Formula & Symmetry & Case & Functional & Remark & Eigenvalue of A(²⁹Si) closest to zero [MHz] & Intermediate-magnitude principal value of the ²⁹Si hyperfine tensor [MHz] & Largest-magnitude principal value of the ²⁹Si hyperfine tensor [MHz] \\
\hline
diamond cubic Si & Fd-3m & interstitial Re, charge -1, spin 1, about Td symmetry, nucleus: Si with 4 Si at 2.36 Å, 6.08 Å from the atom with the most spin, mean of 24 alike & hybrid DFT (HSE06) & sensitive to the k-mesh; the isotropic part lacks core polarization & -3.95 & -4.00 & -4.82 \\
4H-silicon carbide & - & vacancy–O complex ($\mathrm{V_{Si}}$–$\mathrm{O_{C}}$), 4H polytype, charge +1, spin 3/2, on the hexagonal site of C and the quasi-cubic site of Si, about Cs symmetry, nucleus: Si with 4 C at 1.85 to 1.89 Å, 1.85 Å from the atom with the most spin, mean of 4 alike & hybrid DFT (HSE06) & a state with opposed spins is lower; not HSE06's ground state; the isotropic part lacks core polarization & 10.2 & 10.7 & 11.2 \\
beta-silicon nitride & P6$_{3}$/m, #176 & vacancy–C complex ($\mathrm{V_{N}}$–$\mathrm{C_{N}}$), charge +1, spin 1/2, on the N site with 3 Si at a mean 1.74 Å and the N site with 3 Si at a mean 1.74 Å, about C1 symmetry, nucleus: Si with 2 N at 1.74 Å and 1 C at 1.85 Å, 1.85 Å from the atom with the most spin & hybrid DFT (HSE06) & this charge is never the stable one; the isotropic part lacks core polarization & 32.9 & 33.3 & 36.6 \\